Simulation summary

HSE06 on r²SCAN geometries run on a-InGaO (In:Ga = 2:1), In atom (neighbours O at 2.07, 2.10, 2.12, 2.26 and 2.36 Å; H at 1.87 Å; nearest metal Ga at 3.04 Å; 1.87 Å from the defect) at interstitial H (charge -1; as H on metal; nearest metals In at 1.9 Å, In at 2.0 Å, In at 2.4 Å, Ga at 2.7 Å and Ga at 3.2 Å) (remark: such values missed their lab check, which had only other elements; a learned potential made the glass; usually not the lowest form at this charge) finished: ¹¹⁵In C_Q = 126 MHz, EFG asymmetry parameter η = 0.60
r²SCAN run on a-InGaZnO₄ model prepared by cooling at 3 K/ps, In atom (with a share of the trapped electrons; neighbours O at 2.18, 2.19, 2.30, 2.30 and 2.32 Å; nearest metal Ga at 3.15 Å; 3.68 Å from the defect) at interstitial H (charge -1; as a hydroxyl; nearest metals Ga at 2.4 Å, In at 2.5 Å, In at 2.8 Å, In at 3.2 Å and Zn at 3.3 Å) (remark: such values missed their lab check, which had only other elements; a learned potential made the glass; it may ionize in a larger cell; metals trap two of the electrons, and in HSE06 such forms are almost never as stable as charge +1; includes a lasting rearrangement of the glass) finished: ¹¹⁵In C_Q = 111 MHz, EFG asymmetry parameter η = 0.15
HSE06 on r²SCAN geometries run on amorphous 1:3:2 indium-gallium-zinc oxide, In atom (bonded to 5 O; 3.88 Å from the defect) at an O vacancy holding two H (charge +2; as one H on metal and a hydroxyl; the missing O was bonded to 2 In, 1 Ga and 1 Zn; nearest metals Ga at 1.7 Å, In at 2.2 Å, Zn at 2.6 Å, In at 2.7 Å and Ga at 3.7 Å) (remark: such values missed their lab check, which had only other elements; a learned potential made the glass) finished: ¹¹⁵In C_Q = -268 MHz
r²SCAN with semicore states run on amorphous 3:1:1 indium-gallium-zinc oxide, In atom (bonded to 7 O at 2.06 to 2.44 Å), defect-free, melt-quenched sample 1 (remark: such values missed their lab check, which had only other elements; a learned potential made the glass) finished: ¹¹⁵In C_Q = -358 MHz
r²SCAN run on amorphous 3:1:2 indium-gallium-zinc oxide, In atom (bonded to 5 O; 2.97 Å from the defect) at interstitial H (charge +1; as a hydroxyl; nearest metals In at 2.6 Å, In at 2.7 Å, Ga at 2.9 Å, In at 3.0 Å and Ga at 3.1 Å) (remark: such values missed their lab check, which had only other elements; a learned potential made the glass) finished: ¹¹⁵In C_Q = -192 MHz, EFG asymmetry parameter η = 0.83
HSE06 on r²SCAN geometries run on amorphous 2:1:1 indium-gallium-zinc oxide, In atom (bonded to 5 O; 3.59 Å from the defect) at an O vacancy holding one H (charge +1; as H on metal; the missing O was bonded to 4 In; nearest metals In at 2.0 Å, In at 2.3 Å, In at 2.5 Å, In at 2.7 Å and In at 3.6 Å) (remark: such values missed their lab check, which had only other elements; a learned potential made the glass) finished: ¹¹⁵In C_Q = 182 MHz
HSE06 on r²SCAN geometries run on a-InZnO (In:Zn = 5:1), In atom (bonded to 5 O; to 6 O without the defect; 2.70 Å from the defect) at an O vacancy (charge +2; the missing O was bonded to 3 In and 1 Zn; nearest metals Zn at 2.5 Å, In at 2.6 Å, In at 2.7 Å, In at 2.7 Å and In at 3.0 Å) (remark: such values missed their lab check, which had only other elements; a learned potential made the glass) finished: ¹¹⁵In C_Q = -223 MHz
r²SCAN run on amorphous In-Ga-Zn oxide (In:Ga:Zn = 10:1:1), In atom (bonded to 5 O and 1 H; to 6 O without the defect; 2.31 Å from the defect) at an O vacancy holding two H (charge +2; as one H on metal and a hydroxyl; the missing O was bonded to 4 In; nearest metals In at 2.1 Å, In at 2.2 Å, In at 2.3 Å, In at 2.3 Å and In at 3.4 Å) (remark: such values missed their lab check, which had only other elements; a learned potential made the glass) finished: ¹¹⁵In C_Q = 145 MHz, EFG asymmetry parameter η = 0.44